Simulation summary

compound; case; method; remark; result
the reaction cyclo[C(CHCH)CHCHCHCHCH]* + O* → cyclo[C(CHCH)CCHCHCHCH]* + OH* on Ru(10-15); -; harmonic transition-state theory on optB88-vdW//rev-vdW-DF2; the same calculation in rev-vdW-DF2 missed its lab check on barriers; "log10 of the forward rate constant in s⁻¹ (200 °C, per site at unit coverages) -3.6; log10 of the forward rate constant in s⁻¹ (300 °C, per site at unit coverages) -0.6; log10 of the forward rate constant in s⁻¹ (400 °C, per site at unit coverages) 1.5; log10 of the backward rate constant in s⁻¹ (300 °C, per site at unit coverages) 1.8"
amorphous InGaZnO4; "O atom (bonded to 1 In, 1 Ga and 1 Zn; 2.77 Å from the defect) at interstitial H (charge -1; as H on metal; nearest metals In at 1.8 Å, Zn at 2.0 Å, Ga at 2.9 Å, Ga at 3.0 Å and Ga at 3.2 Å)"; DFT-r2SCAN; "such values missed their lab check; a learned potential made the glass; usually not the lowest form at this charge; includes a lasting rearrangement of the glass"; "quadrupole coupling C_Q of ¹⁷O 4.95 MHz; field-gradient asymmetry η 0.28"
Si(111) with one F on each top Si atom; etch step F2(g) → F (on a further Si) + F (on its neighbour Si and a further Si), with the surface's Si-Si parted (the first reaction of F2 near the Si-Si back bond of (*Si)3SiF), 1.15 nm^2 surface supercell; HSE06-D3(BJ)//r²SCAN+rVV10; "r2SCAN+rVV10 missed its lab check on barriers; another bond may react more easily"; "activation barrier (from the adsorbed state) 0.39 eV; transition-state energy (relative to the separated reactants) 0.35 eV; reverse barrier 5.66 eV; overall barrier (largest rise from any state to a later one) 0.39 eV"
rutile TiO2 with 2 Al for Ti and 1 O vacancy in 8 formula units; lowest arrangement found, (101) film strained 50% of the way to the lattice of SnO2, space group P1; DFT (LDA); not checked against measurements; "strain energy relative to the stress-free cell 46.0 meV per formula unit; mean in-plane stress (positive if tensile) 8.3 GPa; strain imposed on the film's plane through the basal lattice constant (positive if tensile) 2.45 %; strain imposed on the film's plane through lattice constant c (positive if tensile) 4.52 %"